DFT results

- CdZn$_4$Te$_4$S (I$\bar{4}$): the study of doping limits (r²SCAN+rVV10, against HSE06's band edges) p-type doping limit above the valence-band top -0.34 eV, n-type doping limit below the conduction-band bottom 0.24 eV, lower doping limit -0.34 eV
- CaBi4O9 (P2/c): the study of doping limits (r²SCAN, against HSE06's band edges) p-type doping limit above the valence-band top 1.04 eV
- CaZnTeSe (R3m): the study of doping limits (r²SCAN+rVV10, against HSE06's band edges) p-type doping limit above the valence-band top 0.23 eV
- CdGa$_4$Sb$_4$Se (Imm2): the study of doping limits (r²SCAN, against HSE06's band edges) p-type doping limit above the valence-band top -0.39 eV, n-type doping limit below the conduction-band bottom -0.10 eV, higher doping limit -0.10 eV
- Mg$_2$ZnS$_3$ (Cmc2$_1$): the study of doping limits (r²SCAN, against HSE06's band edges) p-type doping limit above the valence-band top 0.21 eV, n-type doping limit below the conduction-band bottom 0.27 eV, higher doping limit 0.27 eV
- CaGeSe$_2$ (R$\bar{3}$m): the study of doping limits (r²SCAN+rVV10, against HSE06's band edges) p-type doping limit above the valence-band top 0.12 eV, n-type doping limit below the conduction-band bottom 1.358 eV
- Hg$_2$BeTe$_3$ (Cc): the study of doping limits (r²SCAN+rVV10, against HSE06's band edges) p-type doping limit above the valence-band top -0.44 eV, n-type doping limit below the conduction-band bottom 0.32 eV
- MgCdTe$_2$ (I$\bar{4}$2d): the study of doping limits (r²SCAN+rVV10, against HSE06's band edges) p-type doping limit above the valence-band top 0.13 eV, n-type doping limit below the conduction-band bottom 0.12 eV
- HfSiO4 (I41/amd): the study of doping limits (r²SCAN, against HSE06's band edges) p-type doping limit above the valence-band top 0.90 eV, n-type doping limit below the conduction-band bottom 0.98 eV
- BiCd2O2(AsO4) (Cmc21): the study of doping limits (r²SCAN, against HSE06's band edges) p-type doping limit above the valence-band top 1.28 eV
- Ca$_3$MoO$_6$ (R3): the study of doping limits (r²SCAN, against HSE06's band edges) p-type doping limit above the valence-band top 1.81 eV, n-type doping limit below the conduction-band bottom -0.05 eV
- chalcopyrite InGaP$_2$: the study of doping limits (r²SCAN, against HSE06's band edges) p-type doping limit above the valence-band top -0.47 eV, n-type doping limit below the conduction-band bottom -0.33 eV, higher doping limit -0.33 eV